ωB97M-V/C-PCM//B3LYP-D4 gives Ge–Si bond cleavage in GeH2(OH)-SiH3 (SiGe cluster model) by HF2⁻ and NH4⁺ in aqueous solution (explicit solvation by 3 extra waters, 1 molar etchant in preassociated form, direct channel, not via an adduct) (remark: this method missed its lab check; ωB97M-V's barriers for Ge and SiGe are far above those from measured etch rates) an activation free energy at 25 °C (largest rise from the reactants or any earlier minimum) of 153.3 kJ/mol and a log10(k_Eyring/s⁻¹) per bond at 25 °C with 1 mol/L pre-associated etchant of -14.1.